Calculated properties

compound & case & method & remark & result \\
\hline
bare Cu(111) surface & reaction Ru(chd)(CO)3 → Ru(chd)(CO)2* + CO* (Ru(chd)(CO)3 = tricarbonyl(1,3-cyclohexadiene)ruthenium) at a full inhibitor layer of 3-hexyne (bound by hexyne → C6H9* + ½ H2; 2.7 per nm²), less one molecule per cell,, 1.48 nm² cell & r2SCAN+rVV10 & the inhibitors move aside, over an unknown barrier & reacting Ru-C distance at the transition state 2.50 Å; reacting Ru-Cu distance at the transition state 3.13 Å; reacting C-Cu distance at the transition state 3.22 Å \\
bare (100) face of TiN & reaction RuCpEt(CO)2 → Ru(C5H5)(CO)2* + Et* (RuCpEt(CO)2 = dicarbonyl(cyclopentadienyl)(ethyl)ruthenium) at a full inhibitor layer of bis(dimethylamino)dimethylsilane (bound by SiMe2(NMe2)2 → SiC4H12N* + C2H6N*; 1.1 per nm²), less one molecule per cell,, 1.78 nm² cell & r2SCAN+rVV10 & its electronic state is in doubt & reacting Ru-C distance at the transition state 2.70 Å; reacting C-Ti distance at the transition state 2.41 Å \\
bare Ru(0001) surface & reaction Ru(tmm)(CO)3 → Ru(tmm)(CO)2* + CO* (Ru(tmm)(CO)3 = tricarbonyl(trimethylenemethane)ruthenium) at a full inhibitor layer of FC6H4NH2 (bound by FC6H4NH2 → C6H5NF* + ½ H2; 2.5 per nm²), less one molecule per cell,, 1.57 nm² cell & r2SCAN+rVV10 & - & reacting Ru-C distance at the transition state (shorter of two) 2.00 Å; reacting Ru-C distance at the transition state (longer of two) 2.64 Å \\
clean CoSi₂(111) terminated by a Si-Co-Si trilayer & reaction Ru(tmm)(CO)3 → Ru(tmm)(CO)2* + CO* (Ru(tmm)(CO)3 = tricarbonyl(trimethylenemethane)ruthenium) at a full inhibitor layer of (dimethylamino)trimethylsilane (bound by SiMe3(NMe2) → SiC5H14N* + H*; 2.7 per nm²), less one molecule per cell,, 1.10 nm² cell & r2SCAN+rVV10 & - & reacting Ru-C distance at the transition state 2.77 Å; reacting C-Co distance at the transition state 2.82 Å \\